Calculated properties

Compound  Case  Method  Remark  Result
HfO<sub>2</sub> in the tetragonal P42/nmc phase with 3.12% yttrium and 3.12% vanadium substitution on the cation sublattice  zero external stress, random alloy modelled by one Hf<sub>30</sub>YVO<sub>64</sub> SQS  DFT-LDA  not checked against measurements; the tetragonal cell is distorted, and is tetragonal only on average  pseudocubic lattice parameter, shortest axis 5.017 Å; second-longest pseudocubic lattice parameter 5.023 Å; long-axis lattice parameter of the pseudocubic cell 5.132 Å
dissociation of adsorbed Al(C<sub>2</sub>H<sub>5</sub>)F into Al(C<sub>2</sub>H<sub>5</sub>)* and F* on Al-terminated Ni<sub>2</sub>Al<sub>3</sub>(10-11)  -  r²SCAN+rVV10//rev-vdW-DF2  this method puts whole depositions too far uphill  ΔE<sub>rxn</sub> (species adsorbed separately) -0.26 eV
OH-terminated α-cristobalite SiO<sub>2</sub>(101) with 4.9 single Si-OH groups per nm²  band of the C-H stretch of CH bonded to two C and Ru (4 modes per cell) at the reacting site before the step O-Ru(EtCp)* + N2H4 → O-Ru(NHNH2)* + EtCpH (earlier: Ru(EtCp)(dmpd) binds at O-H and loses dmpd as Hdmpd; dmpd = 2,4-dimethylpentadienyl), cell covering 1.6 square nanometres  rev-vdW-DF2  not checked against measurements  IR band intensity per simulation cell (electric field along the surface normal) 3.1 km/mol
gas-phase oxidative addition Rh(acac)(cod) + CH4 → RhH(acac)(CH3)(cod)  acac: acetylacetonate, cod: 1,5-cyclooctadiene  transition-state theory with Eckart tunneling on PBE0-D3(BJ)//ωB97X-D3(BJ)  the same calculation in ωB97M-V missed its lab check on rates; may be far slower at low pressure  common logarithm of the high-pressure limiting rate coefficient in cm³ molecule⁻¹ s⁻¹ at 100 °C -35.0; common logarithm of the high-pressure limiting rate coefficient in cm³ molecule⁻¹ s⁻¹ at 200 °C -30.3; common logarithm of the high-pressure limiting rate coefficient in cm³ molecule⁻¹ s⁻¹ at 300 °C -27.2; common logarithm of the high-pressure limiting rate coefficient in cm³ molecule⁻¹ s⁻¹ at 400 °C -25.0
Cu on Ni sites at the coincidence-matched bcc Ta(110)/NiAl(110) interface  one impurity atom per 0.70 nm², near-coincidence match of 2:3 surface cells, in-plane rotation 0°, misfit accommodated by straining the tantalum 0.1% and 0.1%  RPBE  not checked against measurements; an idealized interface, with no sites tried inside the Ta  solute segregation energy to the energetically preferred site from a substitutional site in bulk NiAl (negative if bound) -0.08 eV
Mg_6 on clean tetragonal W<sub>2</sub>N(001) (β-Mo<sub>2</sub>N structure)  most stable configuration found, no reaction with the surface  r²SCAN+rVV10  this method missed its lab check; a larger cell may hold a lower, longer shape; the program warned about an electronic state; the slab's magnetism may be an artefact; the surface is metastable, as it has a lower form  binding energy per atom relative to isolated adatoms (positive = bound) 0.31 eV; E<sub>detach</sub> (one atom to an isolated adatom) 0.31 eV; excess energy per atom relative to the bulk metal -0.70 eV; E<sub>b</sub> = (E<sub>slab</sub> + n E<sub>atom</sub> − E<sub>cluster</sub>/slab)/n 2.52 eV; ΔE of fission into supported clusters of size 4 and 2 0.30 eV; ΔE of fission into supported clusters of size 3 and 3 0.60 eV
AlI<sub>3</sub>* → AlI<sub>2</sub>* + I* on F-precovered Al/Rh-terminated RhAl(110) (11.9 F/nm²)  1.01 nm² of surface per periodic cell  optB88-vdW//rev-vdW-DF2  the same calculation in rev-vdW-DF2 missed its lab check on clean surfaces' barriers; the surface itself rearranges; the layer rearranges into a lower form than its reference; an adsorbed state may be short-lived; it may split as it lands; the layer has a lower arrangement that the search missed; the saddle has no imaginary mode on a rigid slab; counts from the reactant's rearranged layer; may include a further rebuilding of the surface  E<sub>a</sub> from the adsorbed reactant 0.08 eV
lone palladium adatom at a close-packed Pd(100) step  -  transition-state theory on r²SCAN+rVV10 with PBEsol's prefactor  this method missed its lab check on barriers; the slab's magnetism may be an artefact  intralayer hop rate per path on the terrace, 25 °C 0.068 s⁻¹; intralayer hop rate per path on the terrace, 100 °C 37 s⁻¹; intralayer hop rate per path on the terrace, 250 °C 49000 s⁻¹; intralayer hop rate per path on the terrace, 400 °C 2.6e+06 s⁻¹
bare amorphous InGaZnO4  reaction TiCl4 → TiCl3* + Cl* (dissociative adsorption), 1.16 nm² cell  RPBE//r²SCAN+rVV10  r2SCAN+rVV10 missed its lab check on barriers; a lower path may exist; one patch of a glass that a learned potential made  activation energy from the adsorbed state 0.22 eV; barrier height measured from the separated reactants -0.75 eV; backward energy barrier 0.21 eV
Ni(111) (clean surface)  ordered monolayer of the amine C12H27N (R-NH2 → RNH2*, R = dodecyl), 5.5 molecules/nm², 2 per cell  optB88-vdW on rev-vdW-DF2 geometries  this kind of calculation missed its lab check; such changes were mostly too negative; noisy by about 0.05 eV  work function change upon coating -3.39 eV
pristine (0001) facet of β-phase Si<sub>3</sub>N<sub>4</sub>  surface N atom (bonded to 3 Si, and to Al of the adsorbate; 1.5 Å below the adsorbate-free surface's top heavy atom) beside the adsorbed product of the step AlMe2(OiPr) → AlMe(OiPr)* + Me*, adsorbed at a surface density of 0.67 × 10¹⁴ per cm²  HSE06 ΔSCF on r²SCAN+rVV10 geometries  its lab check passed, but had no case like this; the surface is metastable, as it has a lower form; the product may have lower forms  BE(N 1s) relative to E<sub>vac</sub> of the surface prior to adsorption (single-line experimental calibration) 402.90 eV; binding energy offset of the nitrogen 1s photoemission peak from the substrate's own peak 0.24 eV
antipolar Pbca phase of Hf<sub>0.5</sub>Zr<sub>0.5</sub>O<sub>2</sub> with Al substituted on 12.5% of the cation sites and 3.12% of the O sites vacant for charge compensation  in-plane lattice fixed to the polar phase's (111) plane at 0% biaxial strain, most stable orientation of this phase, one Hf<sub>14</sub>Zr<sub>14</sub>Al<sub>4</sub>O<sub>62</sub> special quasirandom structure  r²SCAN+rVV10  -  effective coordination number of O 3.3; average bond length of O 2.102 Å